| Crystal | Symmetry | Case | Functional | Result |
|---|---|---|---|---|
| PtS$_{2}$ | P$\bar{3}$m1 | freestanding sheet, 1 layer | HSE06 hybrid DFT | ionisation energy 7.04 eV |
| PdPtS$_{4}$ | - | neutral palladium vacancy defect (Vac$_\text{Pd}$) in a sheet, 36-atom cell, from the pure elements | PET-OMAD-S (machine-learned potential) | defect formation enthalpy ΔH$_{f}$ 2.92 eV |